r²SCAN+rVV10 run on Cu(111) (clean surface), bis(ethylcyclopentadienyl)ruthenium adsorbed on a full inhibitor layer of trichloro(propyl)silane (bound by Si(nPr)Cl3 → SiC3H7Cl2* + Cl*; 2.0 per nm²), 1.48 nm² cell (remark: not checked against measurements) finished: molecular ΔE_ads (negative for binding) = -0.85 eV
r²SCAN+rVV10 run on Ru(0001) (clean surface), NH3 adsorbed on a full inhibitor layer of bis(dimethylamino)dimethylsilane (bound by SiMe2(NMe2)2 → SiC6H17N2* + ½ H2; 1.9 per nm²), 1.57 nm² cell (remark: this method missed its lab check on layers' densities and losses; the reference surface relaxed to a lower form) finished: molecular ΔE_ads (negative for binding) = -0.56 eV
rev-vdW-DF2//r²SCAN+rVV10 run on amorphous Al2O3 surface bearing 7.2 OH groups per nm², benzotriazole adsorbed, 1.11 nm² cell (remark: not checked against measurements; includes a surface proton's move; one patch of a glass that a learned potential made; the slab has a lower form) finished: molecular ΔE_ads (negative for binding) = -1.42 eV
r²SCAN+rVV10 run on W(110) (clean surface), methoxytrimethylsilane adsorbed, 1.13 nm² cell finished: molecular ΔE_ads (negative for binding) = -1.06 eV
optB88-vdW//r²SCAN+rVV10 run on bare TiN(100) surface, TiCl4 adsorbed on a full inhibitor layer of aniline (bound by aniline → C6H6N* + ½ H2; 4.5 per nm²), less one molecule per cell,, 1.78 nm² cell (remark: not checked against measurements) finished: molecular ΔE_ads (negative for binding) = -2.59 eV
optB88-vdW//r²SCAN+rVV10 run on hydroxylated m-ZrO2(-111) with 4.5 bridging OH/nm², MoCl5 adsorbed on a full inhibitor layer of (dimethylamino)trimethylsilane (bound by SiMe3(NMe2) + H* → SiC3H9* + C2H7N; 3.0 per nm²), less one molecule per cell,, 1.33 nm² cell (remark: not checked against measurements; includes a rearrangement of the surface) finished: molecular ΔE_ads (negative for binding) = -1.98 eV
HSE06-D3(BJ)//r²SCAN+rVV10 run on amorphous SiO2 with 4.1 OH per nm², HfCl4 adsorbed on a full inhibitor layer of butyl(dimethylamino)dimethylsilane (bound by SiMe2(nBu)(NMe2) + H* → SiC6H15* + C2H7N; 2.1 per nm²), 1.45 nm² cell (remark: not checked against measurements; one patch of a glass that a learned potential made; the slab has a lower form) finished: molecular ΔE_ads (negative for binding) = -0.94 eV
HSE06-D3(BJ)//r²SCAN+rVV10 run on amorphous Si3N4 with 4.3 NH2 and 4.3 NH per nm², (cyclopentadienyl)tris(dimethylamido)hafnium adsorbed on a full inhibitor layer of hexafluoroacetylacetone (enol) (bound by Hhfac + NH2* → C5HO2F6* + NH3; 1.7 per nm²), 1.16 nm² cell (remark: not checked against measurements; one patch of a glass that a learned potential made; the slab has a lower form) finished: molecular ΔE_ads (negative for binding) = -0.60 eV